C10H10F6ClN2P [C2/m], +4.5% shear strain between [100] and [010] by r2SCAN+D3(BJ) (remark: doubtful) => electron effective mass 3.56 m_e
orthorhombic KAuS$_2$ (potassium gold sulfide) [Cmcm], cell parameters taken from RbAuS$_2$ by GGA-PBEsol => electron effective mass 0.55 m_e
tetragonal NaTaF$_6$ (sodium tantalum fluoride) [P4$_2$/mcm] by HSE (remark: doubtful) => electron effective mass 6.40 m_e
orthorhombic GeS [Pnma] by optB88-vdW (remark: doubtful: the differences between the cells may be largely numerical noise or rounding) => electron effective mass 0.29 m_e